MACE-MPA-0 (machine-learned potential) run on ordered Ta0.2Nb0.8C (space group C2/m) finished: bulk modulus = 343 GPa
PET-OMat-S (machine-learned potential) run on Ni4GeSi3 (space group Pm) finished: bulk modulus = 156 GPa
BLYP run on YF3 (yttrium fluoride) (space group Pm-3m) finished: bulk modulus = 78 GPa
DFT-PBEsol run on Ba3In2O5F2 (space group I4/mmm) finished: bulk modulus = 96 GPa